Simulation summary

According to r2SCAN meta-GGA, V2MoO8 (space group Cmm2, No. 35) (under uniaxial strain of -2.25% in the [010] direction, other dimensions fixed) has a computed minimum direct energy gap of 1.688 eV. At the HISS level, RaCaSe2 (space group R-3m) (on the lattice of RaPbSe2) shows a computed minimum direct energy gap of 3.602 eV. According to HSE06 hybrid DFT, Y4InGaN6 (space group P2/m, No. 10) (at the lattice parameters of Sc4InGaN6) has a computed minimum direct energy gap of 1.967 eV. According to HSE06 hybrid DFT, BaCu2O2 (space group I41/amd) has a computed minimum direct energy gap of 2.605 eV. According to DFT-LDA, LaScTa2O8 (space group C2, No. 5) (-1% biaxial strain parallel to (100)) has a computed minimum direct energy gap of 3.676 eV. At the DD-r2SCANH level, Sc2PbSnO6 (space group R3, No. 146) shows a computed minimum direct energy gap of 4.277 eV. At the HSE06 hybrid DFT level, MgCdSe2 (space group R3m, No. 160) shows a computed minimum direct energy gap of 2.161 eV. According to HSE06 hybrid DFT, CsIrSe2 (space group P6_3/mmc, No. 194) (at the lattice parameters of CsIrS2) has a computed minimum direct energy gap of 2.042 eV. At the HSE06 hybrid DFT level, Al2SiSe (space group I-42d, No. 122) (at the lattice parameters of Al2SiTe) shows a computed minimum direct energy gap of 1.986 eV. According to HSE06 hybrid DFT, Zn3CdO2S2 (space group C2, No. 5) (+2% biaxial strain parallel to (001)) has a computed minimum direct energy gap of 2.062 eV, a total energy per atom referenced to zero strain of 4.689 meV per atom and a direction-averaged in-plane stress σip (positive for tension) of 2.260 GPa. As measured, ZrO2 (tetragonal, P42/nmc) has a smallest direct gap of 5.87 eV (film, nanostructure, 5 nm layers in Al2O3 nanolaminate, Al2O3 absorption subtracted, optical transmission and reflection). According to r2SCAN meta-GGA, t-ZrO2 (sheared by +3% between the [100] and [001] axes) has a computed minimum direct energy gap of 4.689 eV. According to HSE06 hybrid DFT, Cs2SrCaCl6 (space group Fm-3m) has a computed minimum direct energy gap of 6.489 eV. At the DFT (PBEsol) level, HfHgSe2 (space group R-3m, No. 166) shows a computed minimum direct energy gap of 0.313 eV. At the HSE06 hybrid DFT level, SrPdF6 (space group Fm-3m) (+3% biaxial strain in the (001) plane, other dimensions held) shows a computed minimum direct energy gap of 4.417 eV, a total energy per atom referenced to zero strain of 11.20 meV per atom and a direction-averaged in-plane stress σip (positive for tension) of 3.182 GPa. At the CAM-B3LYP level, Hf2S3Se (space group Pm) (-2.25% biaxial strain in the (100) plane, other dimensions held) shows a computed minimum direct energy gap of 4.013 eV. According to DFT-LDA, HgZn3Se4 (space group R3m, No. 160) (at the lattice parameters of HgZn3S4) has a computed minimum direct energy gap of 0.540 eV. According to HSE06 hybrid DFT, RuGa2 (space group Fddd) (at 9 GPa) has a computed minimum direct energy gap of 1.639 eV. At the HSE06 hybrid DFT level, Na2InBiIBr5 (space group P1, No. 1) shows a computed minimum direct energy gap of 2.516 eV. According to r2SCAN meta-GGA, Al6PAs5 (space group P-4m2) has a computed minimum direct energy gap of 1.780 eV. According to DD-r2SCANH, La2ZnNiO6 (space group R-3, No. 148) (at the lattice parameters of La2ZnPtO6) has a computed minimum direct energy gap of 2.559 eV. At the GW (G0W0 from HSE06) level, LaTeBr (space group P4/nmm, No. 129) (at the lattice parameters of LaTeCl) shows a computed minimum direct energy gap of 1.051 eV. According to r2SCANh, Cs2PdF6 (space group P-3m1, No. 164) has a computed minimum direct energy gap of 3.871 eV. At the HSE12 level, MgBiSbF12 (space group P1) shows a computed minimum direct energy gap of 5.584 eV. According to HSE06 hybrid DFT, In2GaAlSe4 (space group C2) has a computed minimum direct energy gap of 2.328 eV.